Computed values

With DFT-PBEsol, we obtain for the Σ5 (001) twist grain boundary in CsCl-type RhAl (remark: not checked against measurements) a work of separation per unit area of 3.55 J m-2.